Si: the Si(001) surface with 1 C, 2 Ge and 1 H added, structure 0e6726 by PBEsol → energy change from the start -1.79 eV